Computed values

With r2SCAN meta-GGA, we obtain for SrAgGe [Imm2] a mean Bader basin volume (Sr) of 19.1 Å³, a mean Bader basin volume (Ag) of 25.6 Å³ and a mean Bader basin volume (Ge) of 26.9 Å³.